{"formula": "zinc-blende silicon carbide", "case": "Mg_i center, charge +2", "xc": "HSE06", "diagonal element of the isotropic on-site force-constant matrix of Mg [eV/Å²]": 30.3}
{"formula": "cubic boron arsenide", "sg": "F-43m, No. 216", "case": "Mg_i center, charge +2", "xc": "r2SCAN", "diagonal element of the isotropic on-site force-constant matrix of Mg [eV/Å²]": 16.0}
{"formula": "bixbyite In2O3", "sg": "Ia-3", "case": "Mg on In's site, C2-symmetric In site, charge +1", "xc": "r2SCAN", "on-site IFC of Mg (softest axis) [eV/Å²]": 7.7, "intermediate principal on-site spring constant k_mid of magnesium [eV/Å²]": 11.4, "maximum principal value of the onsite force-constant tensor Φ_ii of the magnesium atom [eV/Å²]": 12.4}
{"formula": "zinc-blende gallium arsenide", "case": "Mg_Ga center, charge -1", "xc": "PBEsol", "diagonal element of the isotropic on-site force-constant matrix of Mg [eV/Å²]": 7.2}